Computed values

NiSeO4 (nickel selenate) (space group Cmcm, no. 63) / r2SCAN+U / rms vibrational amplitude of nickel along a single axis at T = 0 K 0.041 Å / rms vibrational amplitude of selenium along a single axis at T = 0 K 0.034 Å / rms vibrational amplitude of oxygen along a single axis at T = 0 K 0.057 Å
CuGeMnS4 (space group Imma, no. 74) / r2SCAN / rms vibrational amplitude of copper along a single axis at T = 0 K 0.049 Å / rms vibrational amplitude of manganese along a single axis at T = 0 K 0.043 Å / rms vibrational amplitude of germanium along a single axis at T = 0 K 0.043 Å / rms vibrational amplitude of sulfur along a single axis at T = 0 K 0.051 Å
HfGeO4 (hafnium germanate) (space group I41/amd, no. 141) / r2SCAN / rms vibrational amplitude of hafnium along a single axis at T = 0 K 0.027 Å / rms vibrational amplitude of germanium along a single axis at T = 0 K 0.032 Å / rms vibrational amplitude of oxygen along a single axis at T = 0 K 0.055 Å
Ga2Mg2S4Se (space group P-3m1, no. 164) / r2SCAN+rVV10 / rms vibrational amplitude of magnesium along a single axis at T = 0 K 0.059 Å / rms vibrational amplitude of gallium along a single axis at T = 0 K 0.044 Å / rms vibrational amplitude of selenium along a single axis at T = 0 K 0.042 Å / rms vibrational amplitude of sulfur along a single axis at T = 0 K 0.052 Å